Pt2OTe, atomically thin sheet by LDA -> lowest optical phonon at the zone centre (negative if imaginary) -152.8 cm⁻¹
MoSSe, atomically thin sheet, +3.6% uniaxial strain along a shortest lattice vector, other dimensions held by GFN1-xTB (tight binding) -> lowest optical phonon at the zone centre (negative if imaginary) 166.3 cm⁻¹
FeBr2 (ferrous bromide), atomically thin sheet by MACE-MPA-0 (machine-learned potential) -> lowest optical phonon at the zone centre (negative if imaginary) 77.41 cm⁻¹
Co3Pd3Sb2 (space group P4mm) by PET-OMat-S (machine-learned potential) -> lowest optical phonon at the zone centre (negative if imaginary) 74.34 cm⁻¹
SrAlGe (space group P-6m2), on the lattice of BaAlGe by MACE-MPA-0 (machine-learned potential) -> lowest optical phonon at the zone centre (negative if imaginary) -73.17 cm⁻¹
LiBaF3 (space group Pm-3m), +1.5% shear strain between [110] and [001] by PBEsol -> lowest optical phonon at the zone centre (negative if imaginary) 122.8 cm⁻¹, mean electronic relative permittivity 2.683, long-wavelength refractive index (mean over directions) 1.638; vs expt.: unstrained LiBaF3 (Pm-3m): refractive index 1.64 (at 193 nm)
3C-silicon carbide, +3% uniaxial strain along [110] by PBEsol -> lowest optical phonon at the zone centre (negative if imaginary) 750.6 cm⁻¹, mean electronic relative permittivity 7.147, long-wavelength refractive index (mean over directions) 2.674; vs expt.: unstrained SiC (3C (β), F-43m): refractive index 2.63 (at 671 nm, approximate); unstrained SiC (3C, F-43m): electronic permittivity 6.52
delta-titanium dihydride (space group Fm-3m) by PET-MAD-S 1.6 (machine-learned potential) -> lowest optical phonon at the zone centre (negative if imaginary) 1151 cm⁻¹
HfNI (space group R-3m) by optB88-vdW -> lowest optical phonon at the zone centre (negative if imaginary) 61.64 cm⁻¹
ordered Si0.5Ge0.5 (space group Pmma), +2.4% uniaxial strain along [001] by Tersoff (force field) -> lowest optical phonon at the zone centre (negative if imaginary) 182.6 cm⁻¹
ordered AlP0.125As0.875 (space group Pm) by GFN1-xTB (tight binding) -> lowest optical phonon at the zone centre (negative if imaginary) 41.20 cm⁻¹
Pb2SSe (space group R-3m), +3% biaxial strain in the (0001) plane by PBE -> lowest optical phonon at the zone centre (negative if imaginary) -38.17 cm⁻¹
BaAl2SnO6 (space group P4/mmm) by MACE-MPA-0 (machine-learned potential) -> lowest optical phonon at the zone centre (negative if imaginary) -165.8 cm⁻¹
ordered Sr0.5Ca0.5Zr0.5Ti0.5O3 (space group Pmm2) by PBEsol -> lowest optical phonon at the zone centre (negative if imaginary) 66.27 cm⁻¹
PbZnSeTe (space group P3m1) by PET-MAD-S 1.6 (machine-learned potential) -> lowest optical phonon at the zone centre (negative if imaginary) 28.84 cm⁻¹
Ru2NiSi6 (space group Immm) by SevenNet-l3i5 (machine-learned potential) -> lowest optical phonon at the zone centre (negative if imaginary) 95.22 cm⁻¹